DD-RSH-CAM run on luzonite Ga0.75Al0.25As (space group P-43m), interstitial Ag, chemically ordered alloy (remark: the guest may have taken a host atom's site) finished: distance from the Ag atom to its nearest neighbour, As (charge -1) = 2.43 Å